DFT results

compound  space group  theory  mean atomic volume [Å³ per atom]
monoclinic CuSn₂Sb₃  Cc  r2SCAN+rVV10  31.2